Computed values

Formula  System  Theory  Remark  Result
Si₂₈B₆P₄O₇₅ glass (a borophosphosilicate with Si, B and P in the atomic proportions 14:3:2)  reaction P=O + HCl → P(Cl)-OH of one molecule with one P=O bond, at one 1.45 Å bond picked for a low transition state and for a low product, with the attacked P bonded to 4 O, and the double bond's O to 1 P, with the molecule beside it, before it reacts  r²SCAN+rVV10  the glass is a bond-switching model  Bader charge of the attacked P 3.78 e; Bader charge of the double bond's O -1.44 e; Bader charge of the molecule's Cl -0.53 e; Bader charge of the transferred H 0.47 e
P-doped amorphous SiO2 (PSG) with eight Si atoms for every P atom (simulation cell Si₃₂P₄O₇₄)  reaction P-O + CH3OH → P-OCH3 + H-O of one molecule with one P-O bond, one P–O site (1.58 Å) chosen for a low transition state, P attacked and bonded to 4 O, O leaving and bonded to 1 P and 1 Si at 137° to the bond, at the saddle point of the reaction  r²SCAN+rVV10  the glass is a bond-switching model; other bonds change too; the highest of 2 saddles; the H passes by way of another atom; a higher saddle may lie on the way  Bader charge of the attacked P 3.74 e; Bader charge of the leaving O -1.52 e; Bader charge of the molecule's O -1.35 e; Bader charge of the transferred H 0.68 e